Within r2SCAN, Sc2FeAl4Ga2 (I4/mmm) is found to have a mass density of 4.227 g/cc, a mean NN distance of 2.583 Å, a unit cell dimension a of 4.037 Å, a c of 18.95 Å and an average Ga-site bond length (9 nearest neighbors) of 2.813 Å.
Within PET-MAD-S 1.6+D3(BJ) (machine-learned potential), C₂Cl₄N₃P (Cmcm, No. 63) (pressurized to 8 GPa) is found to have a lowest Γ-point phonon frequency excluding acoustic modes (imaginary reported as negative) of 44.77 cm⁻¹.
Mn₄ScTi (F4̄3m, No. 216) (parallel (FM) spin order) was studied in PBEsol, where its DOS near EF (about ±0.2 eV) equals 1.253 states/eV per atom, its spin polarization near the Fermi level equals 33.65 % and its largest single-site spin moment (m_max) equals 0.448 Bohr magnetons.
cesium hydride (Pm3̄m, No. 221) was studied in vdW-DF-C09, where its hole effective mass (harmonic mean over directions) equals 0.422 m₀.
PtRh₅TaTi (Pmm2, No. 25) was studied in HSE06, where its elastic Debye temperature θD equals 476.8 K.
Within PBEsol, HfO₆SrTe (P312, No. 149) is found to have an effective mass of electrons of 0.52 m₀.
Within r2SCAN, CrNiPPt₄ (P4/mmm, No. 123) is found to have a volume of 14.4 Å3/atom.
Within OFR2, AgCO₃ (R3̄c, No. 167) (under biaxial strain of +3% in the (0001) plane) is found to have a volume of 11.4 Å3/atom.
Within PBEsol, tetragonal dimolybdenum boride (under biaxial strain of +1.5% in the (100) plane) is found to have a calculated bandgap energy of 0.00 eV. Experimentally, unstrained Mo2B (I4/mcm) has a band gap of 0 eV (a metal, no gap).
Within r2SCAN+SOC, AlAs₂Ga (P3m1, No. 156) (lattice fixed to that of GaAlP₂) is found to have an effective mass of electrons of 0.28 m₀.
Ni₇Si (Fm3̄m, No. 225) (-2.4% [111] uniaxial strain) was studied in PBEsol+DMFT, where its maximum long-time d-shell magnetic moment in the paramagnetic phase equals 0.256 Bohr magnetons, its max. d-shell μ_inst equals 1.041 Bohr magnetons and its quasiparticle mass enhancement equals 1.821.
Within revPBE0, ST12 germanium (under biaxial strain of -1.5% in the (100) plane) is found to have a calculated bandgap energy of 1.67 eV.